Sr2Fe3O3Se2 [Pbam], (110) surface, ending in SrSe over O, from the bulk band edges | r2SCAN | valence band maximum below the vacuum level 3.03 eV
α-quartz SiO2 [P3221, No. 154], O-site C next to F in an interstitial position | HSE06 (remark: C_O–F_i can rearrange into a lower defect) | μ_spin(q = +1) 0 Bohr magnetons | μ_spin(q = 0) 1 Bohr magnetons | μ_spin(q = -1) 0 Bohr magnetons
CuInSiS4 [I-4, No. 82], Si vacancy | HSE06 (remark: further charges may be stable) | (2+/0) thermodynamic transition level above the valence band edge 0.39 eV | (2+/0) thermodynamic transition level below the conduction band edge 2.33 eV | (0/2-) thermodynamic transition level above the valence band edge 1.97 eV | (0/2-) thermodynamic transition level below the conduction band edge 0.75 eV
SrSc2Se4 [Pnma], (101) surface, ending in Se over ScSe, from the bulk band edges | HSE06 | electron affinity χ 4.14 eV
1T-ZrS2 [P-3m1, No. 164], Zr vacancy | r2SCAN+rVV10 with HSE06 band edges | (0/2-) thermodynamic transition level above the valence band edge 0.97 eV | (0/2-) thermodynamic transition level below the conduction band edge 0.70 eV | (2-/4-) thermodynamic transition level above the valence band edge 1.18 eV | (2-/4-) thermodynamic transition level below the conduction band edge 0.50 eV
M-type GdTaO4 [C2/c], neutral O vacancy, site 8f at 0.24 0.47 0.21, O-rich | r2SCAN | formation energy before relaxation 6.44 eV | change in total magnetic moment 0.0 Bohr magnetons
Sr2Ge2Se5 [P21/c, No. 14], Ge vacancy, site 4e at 0.49 0.02 0.69, in the growth that favours it most | r2SCAN+rVV10 with HSE06 band edges (remark: further charges may be stable) | ΔHf (EF = E_VBM + Eg/2) 1.66 eV
MnPO3F·2H2O [P-1, No. 2] | r2SCAN+U+rVV10 | monolayer EA 1.30 eV | single-layer thickness (outermost atoms, center to center) 7.42 Å | bulk interlayer spacing 7.62 Å | min. interlayer contact length 1.90 Å
MgZn2-type TbTc2 (10-11), TbTc termination above Tb | r2SCAN | WF 2.91 eV
Zn2SeS [P3m1, No. 156], Se-site N | HSE06 | (0/-) thermodynamic transition level above the valence band edge 0.13 eV | (0/-) thermodynamic transition level below the conduction band edge 2.53 eV
CuGePS [R3m], P on S's site, in the growth that favours it most | r2SCAN with HSE06 band edges | ΔHf (EF = E_VBM + Eg/2) 0.84 eV
La2Si2O7 [P1, No. 1], O vacancy, site 1a at 0.64 0.04 0.01, in the growth that favours it most | r2SCAN with HSE06 band edges (remark: further charges may be stable) | defect formation energy of the +2 charge state for EF at the valence band edge -5.62 eV | defect formation energy of the +1 charge state for EF at the valence band edge -1.82 eV | defect formation energy of the 0 charge state for EF at the valence band edge 1.42 eV
LaI (10-11) [P63/mmc, No. 194], a half-occupied layer of La termination above I | r2SCAN+rVV10 | surface energy σ 0.68 J m-2
MnFe(BO3)2 (011) [P-1, No. 2], 2 O termination above MnFeB2O2 | r2SCAN+U | Δz of surface O (positive away from the slab center) -0.02 Å
C-type Y2O3, oxygen divacancy | PBE0 (remark: at or just beyond a band edge in HSE06) | (-/3-) thermodynamic transition level above the valence band edge 6.07 eV | (-/3-) thermodynamic transition level below the conduction band edge 0.31 eV
HfRuGe (11-21) [P-62m, No. 189], 2 Ge termination above 2 Hf | r2SCAN | WF 4.31 eV
Cd8Te7Se [F-43m], (110) surface, ending in Cd4Te3Se over Cd4Te4, from the bulk band edges | r2SCAN+rVV10 | electron affinity χ 4.55 eV
Ag2In2TeSe3 (001) [C2, No. 5], Se termination above In, from the bulk band edges | HSE06 | electron affinity χ 5.02 eV
K4B10O15(OH)4 [C2/c], (110) surface, ending in half a plane of O over H, O (out of B2O5), B (out of KB2OH), O (out of 3 O), half a plane of B, 2 O (out of 3 O), KBOH (out of KB2OH), B2O4 (out of B2O5), BH, B, half a plane of O and K2BO3 | r2SCAN | Δz of surface O (positive away from the slab center) 0.27 Å
CuBe2GaTe4 [I-42m, No. 121], neutral Ga vacancy, Ga-rich | r2SCAN+rVV10 | formation energy before relaxation 2.73 eV
NbNi3 (010) [Pmmn, No. 59], a half-occupied layer of Ni termination above NbNi | r2SCAN | surface energy σ 2.74 J m-2
bulk Janus 2H-MoSeS, H in an interstitial position, in the growth that favours it most | r2SCAN+rVV10 with HSE06 band edges | ΔHf (EF = E_VBM + Eg/2) 1.90 eV
Cd(HF)(AsF6)2 [P21/c, No. 14], Cd-site In | r2SCAN with HSE06 band edges | zero-phonon line for hole capture in charge state 0 5.52 eV | Franck-Condon shift dFC for capture of a hole by a center of charge 0 1.91 eV | avg. phonon energy (h⁺ capture at q = 0) 57 meV | lower-bound Huang-Rhys factor for capture of a hole by the defect with charge 0 33.2 | classical nonradiative hole-trapping barrier (defect charge 0 before capture) 1.71 eV | peak emission energy Eem for hole capture at charge 0 (if radiative) 3.62 eV
PbS0.511Se0.489 [Fm-3m, No. 225], random alloy | HSE06 | computed band-gap bowing -0.02 eV
BaMnP2O7 (010) [P21/c, No. 14], P termination above O | r2SCAN+U | surface energy σ 0.85 J m-2
Rb2Na3ReO6 [C2/m], N on O's site, site 8j at 0.22 0.37 0.7 | r2SCAN with HSE06 band edges | PL band width W(300 K) for hole capture by the -1 state 0.59 eV
Ba2Ge2Te5 [Pna21], (010) surface, ending in Te over Ge, Te, Ba, Ba and Te, from the bulk band edges | r2SCAN+rVV10 | valence band maximum below the vacuum level 4.82 eV
BaAl4O7 (110) [C2/c, No. 15], AlO termination above O, from the bulk band edges | r2SCAN | valence band maximum below the vacuum level 5.56 eV
Ba3InN [P-1, No. 2] | r2SCAN+rVV10 | ΔHf -0.56 eV per atom
ε-Ni3N (0001), a half-occupied layer of N termination above 3 Ni | r2SCAN | Δz of surface N (positive away from the slab center) -0.19 Å
Ca6Sb2AsP [P21/c, No. 14], As vacancy, in the growth that favours it most | r2SCAN+rVV10 with HSE06 band edges | defect formation energy of the +3 charge state for EF at the valence band edge -0.04 eV | defect formation energy of the +2 charge state for EF at the valence band edge -0.10 eV | defect formation energy of the +1 charge state for EF at the valence band edge 0.67 eV | defect formation energy of the 0 charge state for EF at the valence band edge 2.12 eV | defect formation energy of the -1 charge state for EF at the valence band edge 4.11 eV
BaMg2Pt2 (101) [I4/mmm, No. 139], a half-occupied layer of Ba termination above Mg | r2SCAN | isotropic part of the surface stress tensor (positive for tension) 0.9 N/m